DFT results

Within r2SCAN+rVV10, a surface O atom (bonded to H and 2 Zn; 0.2 Å above the adsorbate-free surface's top heavy atom; one of 2 alike) beside intact adsorbed pyridine on hydroxylated wurtzite ZnO(0001), with 5.6 bridging OH per nm² (coverage 0.92 per nm²) (remark: the slab has an unscreened polarization field; a bond of the surface opens) is found to have a bonded O–H distance of 0.96 angstrom, a length of the shortest oxygen–zinc bond of 2.02 angstrom and a longest O–Zn bond length of 2.06 angstrom. A surface O atom (bonded to H and Hf, and to Si of the adsorbate; accepting an H bond from O; level with the adsorbate-free surface's top heavy atom) beside intact adsorbed SiF2 on OH-terminated amorphous HfO₂ (6.7 OH nm⁻²) (coverage 0.84 × 10¹⁴ cm⁻²) was studied in r2SCAN+rVV10 (remark: one small patch, and a learned potential made the glass), where its bonded O–H distance equals 0.96 angstrom, its bonded O–Hf distance equals 2.27 angstrom, its oxygen–silicon bond distance to the adsorbate equals 1.79 angstrom and its H···A contact length of the accepted hydrogen bond (D = O) equals 2.03 angstrom. An O atom (in OH; bonded to H, and to In of the surface) of the adsorbed product of the step H2O → OH* + H* (H2O dissociates at a bond to H) on bare, unpassivated (110) InAs (coverage 0.64 × 10¹⁴ cm⁻²) was studied in r2SCAN+rVV10 (remark: the product may have lower forms), where its bonded O–H distance equals 0.96 angstrom, its adsorbate–substrate bond distance d(O–In) equals 2.01 angstrom and its height h above the top non-H atom of the adsorbate-free slab equals 1.4 angstrom. A surface O atom (bonded to H and Ta, and to Hf of the adsorbate; donating an H bond to O; 1.1 Å below the adsorbate-free surface's top heavy atom) beside the adsorbed product of the step O-Hf(NEtMe)3* + H2O → O-Hf(NEtMe)2(OH)* + HNEtMe (earlier: Hf(NEtMe)4 binds at O-H and loses NEtMe as HNEtMe) on OH-terminated amorphous Ta₂O₅ (4.7 OH nm⁻²) (coverage 0.79 × 10¹⁴ cm⁻²) was studied in r2SCAN+rVV10 (remark: one small patch, and a learned potential made the glass; the surface is metastable, as it has a lower form; the product may have lower forms), where its bonded O–H distance equals 0.97 angstrom, its bonded O–Ta distance equals 2.08 angstrom, its oxygen–hafnium bond distance to the adsorbate equals 2.15 angstrom and its H-bond distance between its own H and the accepting O atom equals 2.18 angstrom.